Simulation summary

Q: What does r2SCAN give for the O-S pair (interstitial O and S on Ru's site) in Ru (P63/mmc) (96-site supercell, 2.07 Å apart, sharing no host neighbours, O beside 3 Ru)?
A: The displacement of S off the lattice site is 0.80 Å.